Simulation summary

According to DFT (PBEsol), F6FrRu (R-3m) has a shear modulus (Hill average) of 5.08 GPa, a Young's modulus (Hill average) of 13.41 GPa, an elastic constant C11 of 22.71 GPa, an elastic constant C12 of 9.41 GPa, an elastic constant C13 of 5.36 GPa and an elastic constant C33 of 25.99 GPa.

According to HSE12s, Au4Ba2GaIn2Zn (C222) (-1% isotropic strain within the (001) plane) has a density of states within about 0.2 eV of the Fermi level of 0.504 states/eV per atom, an energy relative to the unstrained cell of 0.407 meV/atom and a mean in-plane stress, positive in tension of -0.400 GPa.

At the DFT-LDA level, Al2Se5 (C2/m) (ε_[010] = -2%, uniaxial) shows a volume of 23.4 Å³/atom.

At the DFT-LDA level, CuIrS2 (P21/m) shows a formation energy of -0.35 eV/atom.